First-principles data

## Si–Au pair (neutral atoms, isolated), pair energy minus the sum of the isolated-atom energies, lowest state found
scalar-relativistic MP2 results
remark: not checked against measurements
energy relative to the separated atoms at R = 1.8 Å: -0.847 eV
energy relative to the separated atoms at R = 2 Å: -2.784 eV

## N–Zn pair (neutral atoms, isolated), pair energy minus the sum of the isolated-atom energies, lowest state found
scalar-relativistic LDA results
remark: not checked against measurements
energy relative to the separated atoms at R = 1.5 Å: 0.430 eV
energy relative to the separated atoms at R = 1.6 Å: -0.283 eV
energy relative to the separated atoms at R = 1.8 Å: -0.714 eV
energy relative to the separated atoms at R = 2 Å: -0.835 eV